{"formula": "Co2Ta", "sg": "Fd-3m", "case": "vanadium-on-Ta substitution, site fraction 1/8", "xc": "PBEsol+DMFT", "largest lasting moment of a d shell in the paramagnet [μB]": 0.710, "largest instantaneous moment of a d shell [μB]": 2.031}
{"formula": "(11-20)-oriented hexagonal Gd2O3 surface", "case": "3.7 Å slab", "xc": "PET-OMat-S+D3(BJ) (machine-learned potential)", "surface energy [J/m²]": 1.35}